First-principles data

- C14 Laves phase ScTc2 (P63/mmc), face: (1 1 0), rich: Tc: r2SCAN (110) surface energy γ for the lowest-energy termination at the technetium-rich limit 2.05 J/m^2